Computed values

SevenNet-l3i5 (machine-learned potential) predicts that a neutral vacancy on the N sublattice (site 2 of 6) in ScGa2Al3N6 (space group P3m1) (supercell size: 36 atoms, reference: pure elements) has a defect formation energy of 4.3 eV.